Within PBEsol with spin–orbit coupling, Ba2IrCu (R3m, #160) is found to have an electron phonon coupling lambda of 0.09, a three lowest branches share of lambda of 40 %, a superconducting temperature of 0.00 K, a superconducting temperature anisotropic of 0.00 K, a Sommerfeld coefficient with phonon enhancement of 3.5 mJ/(K² mol of formula units) and a states of both spins at Fermi level of 0.34 per eV per atom.